Crystal	Symmetry	Case	Theory	Density of states within about 0.2 eV of the Fermi level [states/eV per atom]
(001) Zn3Ag4Zr2 surface	Fmmm, orthorhombic	film 20.1 angstroms in thickness	TASK	0.476